transition-state theory on rev-vdW-DF2//r2SCAN+rVV10 gives the reaction O-H* + Ru(EtCp)2 → O-Ru(EtCp)* + EtCpH (Ru(EtCp)2 = bis(ethylcyclopentadienyl)ruthenium) at a full inhibitor layer of pivalic acid (bound by tBuCOOH + OH* → C5H9O2* + H2O; 0.7 per nm²) on methylated amorphous SiO2 with 2.8 Si-CH3/nm² and 1.4 OH/nm² (model of SiOCH) (1.45 nm² surface unit cell, gas-phase pressure of 10 Pa) (remark: not checked against measurements; one patch of a glass that a learned potential made; the slab may have a lower form; with estimated vibrations) a log10 of the site-normalized net reaction rate in s⁻¹ at 150 °C, with competing channels neglected of -23.6, a log10 of the site-normalized net reaction rate in s⁻¹ at 250 °C, with competing channels neglected of -18.5 and a log10 of the site-normalized net reaction rate in s⁻¹ at 350 °C, with competing channels neglected of -15.4.